First-principles data

We ran r²SCAN on V_O+NH near the interface of amorphous HfO2 on amorphous In2O3 (1.3 Å into the amorphous In2O3 from interface 1) (remark: one site in one model; a nearby site is lower; a lower state of another sort isn't counted; a lower structure may be missing; the passivant doesn't stay bonded at the defect; the defect moves or rebonds away from this site; an unsure charge correction; its depth differs with its charge; not checked against measurements) and found that its binding energy (positive if bound) relative to a free NH radical (Fermi level at the CBM of amorphous In2O3) is 2.25 eV.

We ran HISS on an O vacancy with added NH near the interface of amorphous ZrO2 on amorphous Al2O3 (0.1 Å into the amorphous Al2O3 from interface 1) (remark: one site in one model; not checked against measurements) and found that its binding energy (positive if bound) relative to a free NH radical (charge +1 before and after) is 4.48 eV, its binding energy (positive if bound) relative to a free NH radical (charge 0 before and after) is 7.08 eV and its binding energy (positive if bound) relative to a free NH radical (Fermi level at the CBM of amorphous ZrO2) is 6.50 eV.